{"compound": "Ge3 O8 Ti1", "space_group": "C2/m, no. 12", "method": "HSE", "calculated band gap [eV]": 3.40}
{"compound": "hexagonal diamond Si", "space_group": "P6_3/mmc, no. 194", "method": "GW (G0W0@PBE)", "calculated lowest direct bandgap [eV]": 1.652, "expt.": "Si (Fd-3m): smallest direct gap = 3.38 eV (298 K, approximate, transition at zone centre, electromodulation reflectance)"}
{"compound": "2H-WSe2", "system": "(0001)-plane biaxial strain: +2%, cell clamped out of plane", "method": "LDA", "minimum optical phonon frequency ω_min at the Γ point (imaginary modes negative) [cm⁻¹]": 22.16}
{"compound": "Mo2 S1 Se3 Te4 W2", "system": "2D sheet, +1% in-plane biaxial strain", "method": "r²SCAN", "remark": "doubtful", "valence band maximum below the vacuum level [eV]": 5.67}